Simulation summary

Compound, Symmetry, Method, Result
Sr2PdAuP2, P-6m2, DFT (r2SCAN), interband part of Im ε(ω) at a photon energy of 0.5 eV 0.27; interband part of Im ε(ω) at a photon energy of 0.75 eV 13; interband part of Im ε(ω) at a photon energy of 1 eV 17; interband part of Im ε(ω) at a photon energy of 1.25 eV 7.1; interband part of Im ε(ω) at a photon energy of 1.5 eV 5.9; interband part of Im ε(ω) at a photon energy of 2 eV 6.3
MgIrPtZn, F-43m, DFT (r2SCAN), interband part of Im ε(ω) at a photon energy of 3 eV 9.1; interband part of Im ε(ω) at a photon energy of 5 eV 6.3
CaIrSn, P4/nmm, r²SCAN+rVV10, interband part of Im ε(ω) at a photon energy of 3 eV 12; interband part of Im ε(ω) at a photon energy of 5 eV 7.1
Ag2Zn3Al4, P3m1, DFT (r2SCAN), interband part of Im ε(ω) at a photon energy of 0.5 eV 262; interband part of Im ε(ω) at a photon energy of 0.75 eV 193; interband part of Im ε(ω) at a photon energy of 1 eV 108; interband part of Im ε(ω) at a photon energy of 1.25 eV 79; interband part of Im ε(ω) at a photon energy of 1.5 eV 47; interband part of Im ε(ω) at a photon energy of 2 eV 18
Ti2Ni9Al, P4/mmm, DFT (r2SCAN), interband part of Im ε(ω) at a photon energy of 3 eV 19; interband part of Im ε(ω) at a photon energy of 5 eV 7.5
Ti6SiN4, Cmcm, DFT (r2SCAN), interband part of Im ε(ω) at a photon energy of 0.5 eV 68; interband part of Im ε(ω) at a photon energy of 0.75 eV 54; interband part of Im ε(ω) at a photon energy of 1 eV 42; interband part of Im ε(ω) at a photon energy of 1.25 eV 28; interband part of Im ε(ω) at a photon energy of 1.5 eV 28; interband part of Im ε(ω) at a photon energy of 2 eV 20
YMgPt6, P4/mmm, DFT (r2SCAN), interband part of Im ε(ω) at a photon energy of 0.5 eV 53; interband part of Im ε(ω) at a photon energy of 0.75 eV 49; interband part of Im ε(ω) at a photon energy of 1 eV 36; interband part of Im ε(ω) at a photon energy of 1.25 eV 30; interband part of Im ε(ω) at a photon energy of 1.5 eV 23; interband part of Im ε(ω) at a photon energy of 2 eV 21
RuRhInSn, Pmmm, DFT (r2SCAN), interband part of Im ε(ω) at a photon energy of 0.5 eV 33; interband part of Im ε(ω) at a photon energy of 0.75 eV 28; interband part of Im ε(ω) at a photon energy of 1 eV 25; interband part of Im ε(ω) at a photon energy of 1.25 eV 21; interband part of Im ε(ω) at a photon energy of 1.5 eV 20; interband part of Im ε(ω) at a photon energy of 2 eV 18
CoGa2Al, Cmcm, DFT (r2SCAN), interband part of Im ε(ω) at a photon energy of 3 eV 28; interband part of Im ε(ω) at a photon energy of 5 eV 12
Sc6Ag5, Immm, DFT (r2SCAN), interband part of Im ε(ω) at a photon energy of 3 eV 8.6; interband part of Im ε(ω) at a photon energy of 5 eV 5.7
Sr3IrIn, Pmmn, DFT (r2SCAN), interband part of Im ε(ω) at a photon energy of 3 eV 6.3; interband part of Im ε(ω) at a photon energy of 5 eV 2.8
Sr6IrPt, Amm2, r²SCAN+rVV10, interband part of Im ε(ω) at a photon energy of 3 eV 5.7; interband part of Im ε(ω) at a photon energy of 5 eV 3.2
TiTaB3, Cmcm, DFT (r2SCAN), interband part of Im ε(ω) at a photon energy of 3 eV 15; interband part of Im ε(ω) at a photon energy of 5 eV 11
CaCuP, P-6m2, DFT (r2SCAN), interband part of Im ε(ω) at a photon energy of 3 eV 9.6; interband part of Im ε(ω) at a photon energy of 5 eV 8.7
MnN (manganese mononitride), F-43m, DFT (r2SCAN), interband part of Im ε(ω) at a photon energy of 0.5 eV 17; interband part of Im ε(ω) at a photon energy of 0.75 eV 31; interband part of Im ε(ω) at a photon energy of 1 eV 29; interband part of Im ε(ω) at a photon energy of 1.25 eV 18; interband part of Im ε(ω) at a photon energy of 1.5 eV 12; interband part of Im ε(ω) at a photon energy of 2 eV 14
Sc2MgZnGa2, P-6m2, DFT (r2SCAN), interband part of Im ε(ω) at a photon energy of 0.5 eV 36; interband part of Im ε(ω) at a photon energy of 0.75 eV 45; interband part of Im ε(ω) at a photon energy of 1 eV 38; interband part of Im ε(ω) at a photon energy of 1.25 eV 24; interband part of Im ε(ω) at a photon energy of 1.5 eV 21; interband part of Im ε(ω) at a photon energy of 2 eV 16
Ca4Rh7Bi6, Im-3m, DFT (r2SCAN), interband part of Im ε(ω) at a photon energy of 0.5 eV 93; interband part of Im ε(ω) at a photon energy of 0.75 eV 40; interband part of Im ε(ω) at a photon energy of 1 eV 35; interband part of Im ε(ω) at a photon energy of 1.25 eV 25; interband part of Im ε(ω) at a photon energy of 1.5 eV 27; interband part of Im ε(ω) at a photon energy of 2 eV 18
Sr2Ni5Si4, C2/m, DFT (r2SCAN), interband part of Im ε(ω) at a photon energy of 0.5 eV 57; interband part of Im ε(ω) at a photon energy of 0.75 eV 30; interband part of Im ε(ω) at a photon energy of 1 eV 23; interband part of Im ε(ω) at a photon energy of 1.25 eV 17; interband part of Im ε(ω) at a photon energy of 1.5 eV 17; interband part of Im ε(ω) at a photon energy of 2 eV 13
Zr4PtC2, Cmcm, DFT (r2SCAN), interband part of Im ε(ω) at a photon energy of 3 eV 12; interband part of Im ε(ω) at a photon energy of 5 eV 11
Pd3CuAl4, R3, DFT (r2SCAN), interband part of Im ε(ω) at a photon energy of 0.5 eV 10; interband part of Im ε(ω) at a photon energy of 0.75 eV 22; interband part of Im ε(ω) at a photon energy of 1 eV 32; interband part of Im ε(ω) at a photon energy of 1.25 eV 29; interband part of Im ε(ω) at a photon energy of 1.5 eV 25; interband part of Im ε(ω) at a photon energy of 2 eV 16
hcp hafnium, P63/mmc, DFT (r2SCAN), interband part of Im ε(ω) at a photon energy of 3 eV 17; interband part of Im ε(ω) at a photon energy of 5 eV 6.4
VMnCo4Si2, R-3m, DFT (r2SCAN), interband part of Im ε(ω) at a photon energy of 0.5 eV 26; interband part of Im ε(ω) at a photon energy of 0.75 eV 19; interband part of Im ε(ω) at a photon energy of 1 eV 16; interband part of Im ε(ω) at a photon energy of 1.25 eV 21; interband part of Im ε(ω) at a photon energy of 1.5 eV 25; interband part of Im ε(ω) at a photon energy of 2 eV 14
Cu2PdIn, F-43m, DFT (r2SCAN), interband part of Im ε(ω) at a photon energy of 0.5 eV 5.3; interband part of Im ε(ω) at a photon energy of 0.75 eV 1.7; interband part of Im ε(ω) at a photon energy of 1 eV 0.94; interband part of Im ε(ω) at a photon energy of 1.25 eV 0.60; interband part of Im ε(ω) at a photon energy of 1.5 eV 0.40; interband part of Im ε(ω) at a photon energy of 2 eV 3.3
LaCuGa6, P4/mmm, DFT (r2SCAN), interband part of Im ε(ω) at a photon energy of 3 eV 23; interband part of Im ε(ω) at a photon energy of 5 eV 7.3